Ga2Al3NP4 [R3m] by MN15-L -> calculated smallest direct gap 0.976 eV